Computed values

1. InGaZnO₄ with an amorphous structure, O atom (bonded to 1 In, 1 Ga and 2 Zn; 3.47 Å from the defect) at interstitial H (charge -1; as a hydroxyl; nearest metals Zn at 2.5 Å, Zn at 2.6 Å, In at 2.6 Å, In at 2.8 Å and Ga at 2.9 Å): LAK on r2SCAN geometries (remark: such values missed their lab check; a learned potential made the glass; metals trap two of the electrons, and in HSE06 such forms are almost never as stable as charge +1; includes a lasting rearrangement of the glass) electric quadrupole coupling constant C_Q of the O-17 nucleus -2.42 MHz
2. non-polar orthorhombic (Pbcn) HfO2 with Ce on 12.5% of the cation sites, with the dopants clustered on neighbouring sites, stress-free, Hf28Ce4O64 cell: r2SCAN+rVV10 shortest cell edge in the pseudocubic setting 4.999 Å, intermediate edge length of the pseudocubic cell 5.219 Å, longest pseudocubic lattice constant 5.659 Å
3. cubic BN (space group F4̄3m), N interstitial (Nᵢ), charge -1, D2d symmetry, atom: the defect's N, with 1 N and 2 B as neighbours: DFT-r2SCAN Einstein frequency along the stiffest axis (all other atoms fixed) 1282 cm⁻¹, Einstein wavenumber along the intermediate principal axis (all other atoms fixed) 1173 cm⁻¹, ν̃_E (softest axis, all other atoms fixed) 501 cm⁻¹
4. HCN(a) → CN(a) + H(a) on the Ru(101̄5) facet: rev-vdW-DF2 (remark: this method missed its lab check) forward activation barrier from the adsorbed reactant 0.33 eV, saddle-point energy with respect to the gaseous reactant -2.35 eV
5. C11b MoSi₂ with P substituted on Si sites at the (114)[11̄0] symmetric tilt grain boundary, one solute atom per 0.81 nm²: RPBE (remark: not checked against measurements) E_seg,min (from a substitutional site in bulk MoSi₂, negative if bound) -0.39 eV
6. GaN (P63mc) at a doping level of 2.7×10²¹ cm⁻³ (6.25% substitution of Ga by Be), periodic array of neutral dopants, at the undoped r2SCAN lattice, no spin-orbit coupling: LAK on r2SCAN geometries (remark: not checked against measurements) rigid-band E_V − E_F of the undoped host at the same hole density 0.266 eV, density of states at the Fermi energy for a rigid-band model of the pristine host with equal hole density 1.6e+22 per eV per cm³
7. dissociative electron attachment to gas-phase TiCl₃(NH₂) yielding TiCl₂(NH₂)⁻ + Cl: CCSD(T)//ωB97X-D3(BJ) (remark: not checked against measurements; some of this molecule's thresholds have a large triples correction) thermochemical threshold E_th(0 K) 2.95 eV
8. cubic GaAs (space group F4̄3m), N_As at the ISF on the (111) plane, charge 0: r2SCAN (VASP) defect relaxation volume away from the fault, in the bulk-like region -28.9 Å^3
9. an extra Mg atom in amorphous Si3N4, charge 0, mean over cells' lowest sites: PBEsol on r2SCAN geometries (remark: not checked against measurements; a learned potential made the glass; the guest binds to a flaw of the glass in some cells) dissolution energy relative to bulk Mg -1.00 eV, solution energy (atomic Mg reference) -2.72 eV
10. monoclinic HfO₂ (space group P2₁/c), S-for-O substitution next to a Sr-for-Hf substitution (SO–SrHf), charge +4, at a 3-fold site of O, C1 symmetry: RPBE at r2SCAN's lattice mean S–O distance (defect S to 3 O neighbours) 1.571 Å
11. free-standing rock-salt (Fm-3m) MgO(110) slab with 10 cation layers, 2×2 cell, with 1 NH3 taken up on each face per 50 Å² cell: r2SCAN+rVV10 (remark: not checked against measurements) ⟨M–NH₂⟩ bond length for surface NH₂ shared by 2 metal centers 2.08 Å, mean net Bader charge of NH₂ bridging 2 cations at the surface -0.80 e, mean cation–O bond length for 4-coordinate O at the surface 2.02 Å, mean Bader charge q_B of μ_4-O at the surface -1.63 e, ⟨M–OH⟩ bond length for surface OH shared by 3 metal centers 2.07 Å, mean net Bader charge of OH bridging 3 cations at the surface -0.89 e
12. gaseous Rh(SiCl3)Cl2: ωB97M-V//ωB97X-D3(BJ) (remark: a ground state's spin is unsure) ground-state spin multiplicity 1